We ran band alignment in G0W0 (on r2SCAN's bands) on the (110) face of Y3GaO6 [Cmc21] and found that its ionisation energy by G0W0 is 6.89 eV and its electron affinity by G0W0 is 0.86 eV. When BaIr2O6 [P-31m] is calculated with DFT-r2SCAN, the bulk modulus is 96 GPa. When Y3Fe2Ru4 [P-1] is calculated with DFT-r2SCAN, the energy of formation is -0.2 eV per atom. We ran DFT-r2SCAN on the (110) face of V4MoMn [P4/mmm] and found that its adsorption energy of H by r2SCAN is -0.98 eV, its adsorption energy of N by r2SCAN is -2.82 eV and its adsorption energy of H less that of N by r2SCAN is 1.84 eV. We ran DFT-PBEsol on YCu4Zn2 [I4/mmm] and found that its mean surface energy of the equilibrium shape is 1.517 J/m², its share of the equilibrium shape on its main form of face is 29 %, its flatness of the equilibrium shape is 1, its elongation of the equilibrium shape is 1, its sphericity of the equilibrium shape is 0.97 and its formation energy of a 5 nm particle is -0.067 eV per atom. When LaCrO3 [Pnma] is calculated with DFT-HSE06, the net moment is 0.0 μB per atom. When BaCu2O2 [I41/amd] is calculated with DFT-PBEsol, the calculated band gap is 1.2 eV. We ran NEVPT2 on Mg4Te3S [Pmm2] and found that its energy of Co²⁺'s ⁴T1(F) band is 0.681 eV and its energy of Co²⁺'s ⁴T1(P) band is 2.26 eV.